Computed values

Crystal	Symmetry	System	Method	Computed energy band gap [eV]
orthorhombic ordered InP0.2As0.8	Imm2, #44	+1.5% isotropic strain within the (100) plane	revTPSS	0.0